Simulation summary

HfSiC2 in R3m was studied in HSE06@PBE, where its computed smallest direct gap equals 2.151 eV.